PtNbSe₂Te₂ (space group P2/m)
functional: DFT-PBE
density of states within about 0.2 eV of the Fermi energy: 0.711 states/eV per atom

Cd4Sb2Se (space group P-6m2)
functional: DFT-PBEsol
density of states within about 0.2 eV of the Fermi energy: 0.159 states/eV per atom

NiPtFe₂ (space group Cmmm)
functional: DFT-r2SCAN
density of states within about 0.2 eV of the Fermi energy: 0.571 states/eV per atom
Fermi velocity averaged over the Fermi surface: 4.910 10⁵ m/s
spin polarization near EF: -51.44 %
highest spin magnetic moment among all atomic sites: 3.005 Bohr magnetons

Ni₂RuSi₆ (space group P3̄m1)
functional: rSCAN
density of states within about 0.2 eV of the Fermi energy: 0.244 states/eV per atom

NbTaK₂Se₆ (space group Pmm2)
functional: DFT-PBEsol
remark: doubtful
density of states within about 0.2 eV of the Fermi energy: 0.243 states/eV per atom

damiaoite (In₂Pt), at 3 GPa
functional: DFT (LDA)
density of states within about 0.2 eV of the Fermi energy: 0.372 states/eV per atom
Fermi velocity averaged over the Fermi surface: 11.53 10⁵ m/s

Mo₃W₃B₂P₂ (space group Amm2), +2% biaxial strain in the (001) plane, other dimensions held
functional: SCAN
density of states within about 0.2 eV of the Fermi energy: 0.530 states/eV per atom

Li2AgPb (space group F-43m)
functional: PBEsol+D3(BJ)
density of states within about 0.2 eV of the Fermi energy: 0.249 states/eV per atom
Fermi velocity averaged over the Fermi surface: 10.67 10⁵ m/s

GeVCSn (space group R3m)
functional: DFT (LDA)
density of states within about 0.2 eV of the Fermi energy: 0.587 states/eV per atom
Fermi velocity averaged over the Fermi surface: 5.255 10⁵ m/s

SbTe₄ (space group P4/mcc), +0.8% biaxial strain in the (001) plane
functional: DFT-PBEsol
remark: doubtful
density of states within about 0.2 eV of the Fermi energy: 0.403 states/eV per atom
strain energy: 1.801 meV/atom

NiPd₂IrGe₂ (space group P4̄m2), +2.4% uniaxial strain along [100]
functional: DFT-PBEsol
density of states within about 0.2 eV of the Fermi energy: 0.373 states/eV per atom
strain energy: 2.478 meV/atom
uniaxial stress σ (positive in tension): 2.504 GPa

Ga₄N₃P (space group P3m1), on the lattice of Al4N3P
functional: DFT-PBEsol
density of states within about 0.2 eV of the Fermi energy: 0.048 states/eV per atom

Ge3C2 (space group Imm2), at 16 GPa
functional: DFT (LDA)
density of states within about 0.2 eV of the Fermi energy: 0.121 states/eV per atom

Ag3Cu3Sn2 (space group Pmm2), +1.5% biaxial strain in the (100) plane
functional: DFT (LDA)
density of states within about 0.2 eV of the Fermi energy: 0.275 states/eV per atom
average of the two in-plane principal stresses (tension taken as positive): 1.373 GPa

WSe₃ (space group Pm3̄m)
functional: DFT-r2SCAN
density of states within about 0.2 eV of the Fermi energy: 0.689 states/eV per atom
Fermi velocity averaged over the Fermi surface: 5.735 10⁵ m/s

WVHf₃C₅ (space group R3m)
functional: DFT-r2SCAN
density of states within about 0.2 eV of the Fermi energy: 0.312 states/eV per atom